First-principles data

When HfN₆Sc₅(010) surface in C2/m, no. 12 (4.7 Å thick film) is calculated with BEEF-vdW, the workfunction is 3.1 eV. We ran SevenNet-0+D3(BJ) (machine-learned potential) on a sheet of Cl₆Na₂Pd in R3̄, no. 148 (1L) (remark: doubtful) and found that its cleavage energy Ecl is 0.3 J/m2. We ran LDA on a neutral F vacancy (site 1 of 2) in Ba2AuTe2F2 in P-4m2 (28-atom cell, from the pure elements) (remark: doubtful: it includes the strain energy of another functional's geometry) and found that its defect formation enthalpy ΔHf is 4.9 eV. When Ni substituting for Cu (site 3 of 3) in Cu3Ga3Se2Te4 in C2 (16.7% Ni) is calculated with r2SCAN, the cell spin magnetic moment is 1 Bohr magnetons and the largest on-site spin moment is 0.829 Bohr magnetons. We ran HSE06 on a neutral Ag interstitial in Au4Ag in I4/mmm (25-atom cell) and found that its electronic DOS in a window of about ±0.4 eV centered on the Fermi energy is 0.214 states/eV per atom. We ran r2SCAN on As₈Pd₃Rh(0001) surface in R3̄, no. 148 (3.5 Å thick film) and found that its surface formation energy is 0.8 J/m2. We ran PBEsol on the (010) surface of monoclinic FeAsO4 in P21/c (12.2 Å film) (remark: not the ground state) and found that its magnetic moment is 0.8 μB/atom. We ran revTPSS on the (100) surface of Ag2SiSe3 in Cmc21 (18.0 Å film) and found that its electron affinity (EA) is 4.2 eV.